Computed values

## freestanding (111)-oriented film of R3-phase HfO2 (5 cation layers thick), indexed on a 5.1 × 5.1 × 5.1 Å cell, with 2 × (O replaced by 2 F) on each face per 44 Å² cell, faces named by its polarization as cut
r2SCAN on r2SCAN+rVV10 geometries results
remark: not checked against measurements; the film left that phase as it relaxed, and what it became depends on the search; rough, as the bare film leaves this phase
formation energy of the F-substituted slab from the clean slab and HF with loss of H2O, per O replaced by 2 F (negative if favourable): -2.283 eV